First-principles data

Q: What does r²SCAN+U+rVV10 give for CsMnSbCl6 (P312, No. 149)?
A: The magnetic moment per atom is 0.56 μB/atom.

Q: What does r²SCAN+rVV10 give for Rb4U3PuSe8 (R-3m, No. 166)?
A: The magnetic moment per atom is 0.88 μB/atom.

Task: estimate the r²SCAN result for V13Cr3 (Amm2).
Answer: magnetic moment per atom 0.00 μB/atom

Task: estimate the r²SCAN result for Sc2ZrFe (Cmcm).
Answer: magnetic moment per atom 0.00 μB/atom

Q: What does r²SCAN+rVV10 give for C6H10CuN2O6S (P-1, No. 2)?
A: The magnetic moment per atom is 0.00 μB/atom.

Q: What does r²SCAN give for Y2Co3Sn5 (Cmc21)?
A: The magnetic moment per atom is 0.00 μB/atom.

Task: estimate the r²SCAN result for CoRh7 (Fm-3m, No. 225).
Answer: magnetic moment per atom 0.51 μB/atom

Task: estimate the r²SCAN result for RbCuRuF6 (C2/c, No. 15).
Answer: magnetic moment per atom 0.00 μB/atom